First-principles data

At the r²SCAN+rVV10 level, vacancy-compensated HfO2:La (space group Pca21, 12.5 at.% La on a cation basis, 3.12% of O sites empty, dopants filling neighboring cation planes ⊥ c in turn) (fully relaxed Hf28La4O62 supercell) (remark: not checked against measurements; the polar phase is strongly distorted) shows a bulk modulus K (VRH) of 212 GPa and an arithmetic mean of the Voigt and Reuss shear moduli of 93 GPa.

At the LDA level, polar Pca2₁ HfO2 containing Eu on 18.8% of cation sites together with compensating O-site vacancies on 4.69% of O sites (fully relaxed, single Hf26Eu6O61 SQS) (remark: not checked against measurements; the polar phase is strongly distorted; a more distorted form of the stress-free polar phase is lower) shows a bulk modulus K (VRH) of 209 GPa and an arithmetic mean of the Voigt and Reuss shear moduli of 84 GPa.

According to LDA, polar orthorhombic (Pca21) Hf0.5Zr0.5O2 with Gd on 12.5% of the cation sites and F on 6.25% of the anion sites (stress-free, one quasi-random Hf14Zr14Gd4O60F4 cell) (remark: not checked against measurements) has a bulk modulus K (VRH) of 221 GPa and an arithmetic mean of the Voigt and Reuss shear moduli of 103 GPa.

According to LDA, cation–anion codoped Pca2₁ Hf0.5Zr0.5O2 (Sc on 3.12% of cation sites, H on 1.56% of anion sites) (fully relaxed, single Zr16Hf15ScO63H SQS) (remark: not checked against measurements) has a bulk modulus K (VRH) of 229 GPa and an arithmetic mean of the Voigt and Reuss shear moduli of 113 GPa.

According to PBEsol, polar orthorhombic (Pca21) Hf0.5Zr0.5O2 with La on 3.12% of the cation sites and P on 3.12% of the cation sites (fully relaxed, single Hf15Zr15LaPO64 SQS) (remark: not checked against measurements) has a bulk modulus K (VRH) of 196 GPa and an arithmetic mean of the Voigt and Reuss shear moduli of 94 GPa.

According to LDA, vacancy-compensated HfO2:La (space group Pca21, 6.25 at.% La on a cation basis, 1.56% of O sites empty, dopants filling neighboring cation planes ⊥ c in turn) (fully relaxed Hf30La2O63 supercell) (remark: not checked against measurements) has a bulk modulus K (VRH) of 219 GPa and an arithmetic mean of the Voigt and Reuss shear moduli of 109 GPa.

According to r²SCAN+rVV10, tetragonal (P42/nmc) Hf0.5Zr0.5O2 with Eu on 12.5% of the cation sites and compensating vacancies on 3.12% of the O sites (stress-free, one quasi-random Hf14Zr14Eu4O62 cell) (remark: not checked against measurements; the tetragonal cell is distorted, and is tetragonal only on average; nearer to cubic than to tetragonal) has a bulk modulus K (VRH) of 214 GPa and an arithmetic mean of the Voigt and Reuss shear moduli of 80 GPa.

At the r²SCAN+rVV10 level, P42/nmc tetragonal Hf0.5Zr0.5O2:(La,H), La on 6.25% of cation sites, H on 3.12% of anion sites (fully relaxed, single Hf15Zr15La2O62H2 SQS) (remark: not checked against measurements) shows a bulk modulus K (VRH) of 107 GPa and an arithmetic mean of the Voigt and Reuss shear moduli of 45 GPa.

According to LDA, polar orthorhombic (Pca21) HfO2 with Al on 3.12% of the cation sites and P on 3.12% of the cation sites (stress-free, one quasi-random Hf30AlPO64 cell) (remark: not checked against measurements; a more distorted form of the stress-free polar phase is lower) has a bulk modulus K (VRH) of 213 GPa and an arithmetic mean of the Voigt and Reuss shear moduli of 104 GPa.

At the r²SCAN+rVV10 level, polar orthorhombic (Pca21) ZrO2 with N on 1.56% of the anion sites and Cl on 1.56% of the anion sites (stress-free, Zr32O62NCl cell) (remark: not checked against measurements) shows a bulk modulus K (VRH) of 206 GPa and an arithmetic mean of the Voigt and Reuss shear moduli of 106 GPa.

According to r²SCAN+rVV10, polar orthorhombic (Pca21) ZrO2 with Zn on 6.25% of the cation sites and Mo on 6.25% of the cation sites (stress-free, one quasi-random Zr28Zn2Mo2O64 cell) (remark: not checked against measurements) has a bulk modulus K (VRH) of 181 GPa and an arithmetic mean of the Voigt and Reuss shear moduli of 94 GPa.

At the LDA level, vacancy-compensated, anion-doped Pca2₁ ZrO2 with C on 3.12% of anion sites and 3.12% of O sites empty (fully relaxed Zr32C2O60 supercell) (remark: not checked against measurements) shows a bulk modulus K (VRH) of 226 GPa and an arithmetic mean of the Voigt and Reuss shear moduli of 96 GPa.

According to r²SCAN+rVV10, HfO2:K (6.25 cat%) in the monoclinic P21/c phase with compensating V_O on 4.69% of sites (fully relaxed, single Hf30K2O61 SQS) (remark: not checked against measurements) has a bulk modulus K (VRH) of 177 GPa and an arithmetic mean of the Voigt and Reuss shear moduli of 89 GPa.

According to PBEsol, Ca-doped polar orthorhombic (Pca2_1) HfO2 with Ca on 3.12% of cation sites, compensating vacancies on 1.56% and uncompensated vacancies on 1.56% of the O sites (fully relaxed, single Hf31CaO62 SQS) (remark: not checked against measurements) has a bulk modulus K (VRH) of 211 GPa and an arithmetic mean of the Voigt and Reuss shear moduli of 104 GPa.

At the r²SCAN+rVV10 level, monoclinic (P21/c) Hf0.5Zr0.5O2 with Al on 3.12% of the cation sites and P on 3.12% of the cation sites (stress-free, one quasi-random Hf15Zr15AlPO64 cell) (remark: not checked against measurements) shows a bulk modulus K (VRH) of 213 GPa and an arithmetic mean of the Voigt and Reuss shear moduli of 90 GPa.

According to r²SCAN+rVV10, vacancy-compensated, anion-doped Pca2₁ HfO2 with C on 3.12% of anion sites and 3.12% of O sites empty (fully relaxed Hf32C2O60 supercell) (remark: not checked against measurements) has a bulk modulus K (VRH) of 226 GPa and an arithmetic mean of the Voigt and Reuss shear moduli of 112 GPa.

According to r²SCAN+rVV10, polar orthorhombic (Pca21) HfO2 with Ca on 6.25% of the cation sites and Nb on 12.5% of the cation sites (stress-free, one quasi-random Hf26Nb4Ca2O64 cell) (remark: not checked against measurements) has a bulk modulus K (VRH) of 212 GPa and an arithmetic mean of the Voigt and Reuss shear moduli of 105 GPa.